Calculated properties

crystal & space group & system & method & remark & result \\
\hline
zinc-blende indium monophosphide & F-43m, No. 216 & Se_P–Cd_In pair, charge 0, atom: Se with 3 In at 2.68 Å and 1 Cd at 2.77 Å, part of the defect & HSE06 ΔSCF on r2SCAN geometries & such values missed their lab check, which had only other elements; one k-point can split like atoms by about 0.3 eV & ΔEB(Se 3d) relative to Se_P (q = +1) -0.44 eV \\
amorphous HfO2 on monolayer WSe2 & - & Se atom (bonded to 3 W at 2.52 to 2.53 Å; 3.0 Å from the defect's centre; 1.5 Å into the monolayer WSe2 from the interface) at an O dangling bond (backed by one Hf) (charge -1; 1.0 Å into the amorphous HfO2 from the interface) in a stack & PBEsol ΔSCF on HSE06+D3(BJ) geometries & atoms' shifts narrowly missed their lab check; one small model of the interface & change in the same atom's Se 3d binding energy on introducing the defect -0.16 eV; initial-state contribution to the Se 3d core-level shift relative to the same atom without the defect -0.15 eV; Se 3d ΔBE, final-state part (with defect minus without, same atom) -0.01 eV \\